Calculated properties

Within r2SCAN+rVV10, cubic Tl4ICl3 (Im-3m) is found to have an average volume per atom of 30 Å3/atom.
monoclinic Bi2ICl (C2/m) (temperature: 600, bands: hse06, doping: 20) was studied in r2SCAN's bands fitted to HSE06's (with spin-orbit coupling), where its HSE06+SOC band gap of the bands used (negative for band overlap) equals 0.07 eV.